Calculated properties

Task: estimate the r2SCAN on HSE06 geometries result for Sc on Hf's site next to Ta on Hf's site in monoclinic HfO2 [P21/c] (charge -1, spin 1/2, about C1 symmetry, nucleus: Hf with 7 O at 2.05 to 2.25 Å, 3.44 Å from the atom with the most spin).
Answer: net spin on the atom (in its Voronoi cell) 0.012 electrons

Q: What does r2SCAN on HSE06 geometries give for the Sc-Mg pair (Sc(Si)–Mg(Si)) in 4H-SiC [P6₃mc] (4H polytype, charge +1, spin 2, on the hexagonal site of Si and the quasi-cubic site of Si, about Cs symmetry, nucleus: C with 3 Si at 1.85 to 1.87 Å and 1 Mg at 2.12 Å, 5.84 Å from the atom with the most spin, mean of 2 alike) (remark: the ground state is unsure)?
A: The net spin on the atom (in its Voronoi cell) is 0.458 electrons.

Task: estimate the PBEsol on HSE06 geometries result for N on O's site next to Si on La's site in hexagonal La2O3 [P-3m1] (charge +3, spin 1/2, on the O site with 4 La at a mean 2.39 Å, about C1 symmetry, nucleus: La with 7 O at 2.33 to 2.80 Å and 1 N at 3.01 Å, 3.01 Å from the atom with the most spin).
Answer: net spin on the atom (in its Voronoi cell) 0.005 electrons

Task: estimate the r2SCAN on HSE06 geometries result for the Se-N pair (Se(As)–N(As)) in GaAs (charge 0, spin 1/2, about Cs symmetry, nucleus: Ga with 4 As at 2.45 to 2.47 Å, 4.31 Å from the atom with the most spin, mean of 2 alike) (remark: this charge is never the stable one; the cell is far too small for this state).
Answer: net spin on the atom (in its Voronoi cell) 0.022 electrons

Q: What does HSE give for the Y-Ta pair (Y(Hf)–Ta(Hf)) in ordered Hf₀.₅Zr₀.₅O₂ [Pc] (polar orthorhombic phase, Hf and Zr in alternate (001) planes, charge +1, spin 1/2, about C1 symmetry, nucleus: Ta with 7 O at 1.93 to 2.20 Å, part of the defect, 4.32 Å from the atom with the most spin) (remark: a lower, rearranged state exists)?
A: The net spin on the atom (in its Voronoi cell) is -0.001 electrons and the net d spin on the atom (in its PAW sphere) is -0.001 electrons.

Task: estimate the HSE result for Cl on O's site next to Ga on Al's site in α-Al2O3 [R-3c] (charge +2, spin 1/2, about C1 symmetry, nucleus: Al with 6 O at 1.83 to 1.98 Å, 1.94 Å from the atom with the most spin).
Answer: net spin on the atom (in its Voronoi cell) -0.004 electrons, net s spin on the atom (in its PAW sphere) -0.002 electrons and net p spin on the atom (in its PAW sphere) -0.003 electrons

Q: What does HSE give for the H-Zn pair (Hᵢ–Zn(Sn)) in rutile SnO₂ [P4₂/mnm] (charge 0, spin 1/2, about C1 symmetry, nucleus: Sn with 6 O at 2.05 to 2.08 Å, 4.8 Å from the atom with the most spin)?
A: The net spin on the atom (in its Voronoi cell) is 0.000 electrons.

Task: estimate the HSE result for a substitutional Co impurity (Co(Ge)) in Ge (at the measured lattice, charge -2, spin 3/2, about Td symmetry, nucleus: Ge with 4 Ge at 2.45 to 2.46 Å, 8.01 Å from the atom with the most spin, mean of 12 alike).
Answer: net spin on the atom (in its Voronoi cell) 0.005 electrons, net s spin on the atom (in its PAW sphere) 0.002 electrons and net p spin on the atom (in its PAW sphere) 0.002 electrons